| Formula | Symmetry | System | Method | Volume [Å³/atom] |
|---|---|---|---|---|
| ZnMgS2 | P1, triclinic | P1-ordered | PET-OMAD-S (machine-learned potential) | 20.8 |